Simulation summary

PBEsol on HSE06 geometries run on zinc-blende boron nitride, vanadium-on-boron substitution, charge -1, spin 3/2, about C3v symmetry, nucleus: B with 4 N at 1.50 to 1.58 Å, 2.64 Å from the atom with the most spin, mean of 3 alike finished: a_iso(¹¹B) = 4.30 MHz, dipolar hyperfine coupling T of ¹¹B (A∥ = a_iso + 2T) = 1.02 MHz, boron-11 quadrupole coupling constant (QCC) = -0.48 MHz, atomic spin population (Voronoi partitioning) = 0.031 electrons